Calculated properties

monoclinic Au2La3O (C2/c); DFT-r2SCAN; calculated band gap with spin-orbit coupling 0.00 eV
monoclinic Dy2Sb5 (P21/m); r2SCAN+rVV10 (remark: 4f levels left out); calculated band gap with spin-orbit coupling 0.00 eV
orthorhombic ZrCuTlTe2S (Cmcm); r2SCAN+rVV10; calculated band gap with spin-orbit coupling 0.00 eV
cubic AlPtRhSc (F-43m); DFT-r2SCAN; calculated band gap with spin-orbit coupling 0.00 eV
triclinic Au5Ag2Pt2 (P-1); DFT-r2SCAN; calculated band gap with spin-orbit coupling 0.00 eV
La2Ni2Ir (Immm); DFT-r2SCAN; calculated band gap with spin-orbit coupling 0.00 eV
monoclinic Au5Sr7 (C2/m); DFT-r2SCAN; calculated band gap with spin-orbit coupling 0.00 eV
orthorhombic ZnHf4C2 (Cmcm); DFT-r2SCAN; calculated band gap with spin-orbit coupling 0.00 eV
tetragonal Sn3Ru4Zr (I4/mmm); DFT-HSE06; calculated band gap with spin-orbit coupling 0.00 eV
orthorhombic In4CuIrSr2 (Amm2); DFT-r2SCAN; calculated band gap with spin-orbit coupling 0.00 eV
monoclinic Ag6TeSe2 (C2/c); DFT-HSE06; calculated band gap with spin-orbit coupling 0.00 eV
cubic Bi3Ra4NaO12 (Im-3m); DFT-HSE06; calculated band gap with spin-orbit coupling 1.95 eV
triclinic ordered TaTe1.5S0.5 (P-1); r2SCAN+rVV10; calculated band gap with spin-orbit coupling 0.00 eV
orthorhombic AuAgBa2 (Pmc21); DFT-r2SCAN; calculated band gap with spin-orbit coupling 0.00 eV
cubic Bi2SnCd (Fm-3m); DFT-HSE06; calculated band gap with spin-orbit coupling 0.00 eV
monoclinic Ga3InPt (P21/m); DFT-r2SCAN; calculated band gap with spin-orbit coupling 0.00 eV
trigonal Pt2YO6 (P-31m); DFT-r2SCAN; calculated band gap with spin-orbit coupling 0.00 eV
tetragonal PdIrLaGe2 (P4/nmm); DFT-r2SCAN; calculated band gap with spin-orbit coupling 0.00 eV
cubic Au2AgPd (Fm-3m); DFT-r2SCAN; calculated band gap with spin-orbit coupling 0.00 eV
orthorhombic Ag5TlTe4 (Immm); r2SCAN+rVV10; calculated band gap with spin-orbit coupling 0.00 eV
W2RhIr (Pmmm); DFT-r2SCAN; calculated band gap with spin-orbit coupling 0.00 eV
rhombohedral Ir5Y2B2 (R-3m); DFT-r2SCAN; calculated band gap with spin-orbit coupling 0.00 eV
KMnPu2Se4 (Cmcm); r2SCAN+rVV10; calculated band gap with spin-orbit coupling 0.00 eV
CaPtZn2Si (Imm2); DFT-r2SCAN; calculated band gap with spin-orbit coupling 0.00 eV